First-principles data

ordered TiGa0.5Al0.5 [P4/mmm], (110) surface plane, 6.0 Å thick / DFT (PBE) / surface energy per unit area: 1.59 J m-2
iron germanide Fe3Ge2 [P-6m2], (11-20) surface plane, 3.9 Å thick / PET-OMat-S (machine-learned potential) / surface energy per unit area: 1.30 J m-2
TaSiC2 [R3m], (11-20) surface plane, 9.6 Å thick / DFT (PBEsol) / surface energy per unit area: 2.06 J m-2
fcc metallic silver, (111) surface plane, 16.4 Å thick / MEAM (force field) / surface energy per unit area: 0.83 J m-2; vs measured: Ag (Fm-3m): mean surface energy 1.14 J/m² (crystal-vapour)
manganous sulfide [Fm-3m], (001) surface plane, 9.9 Å thick / DFT (PBEsol) (remark: not the ground state; doubtful: the reference from which the result counts may be unsound) / surface energy per unit area: 0.48 J m-2
Ru3Pt intermetallic [Imm2], (100) surface plane, 5.4 Å thick / DFT-LDA (remark: doubtful: it includes the strain energy of another functional's geometry) / surface energy per unit area: 3.59 J m-2
HfTiC2 [P4/mmm], (110) surface, 11.2 Å film / DFT (PBEsol) / surface energy per unit area: 1.82 J m-2
TiTa2 intermetallic [P-3m1], (0001) surface plane, 14.1 Å thick / EAM (force field) / surface energy per unit area: 2.36 J m-2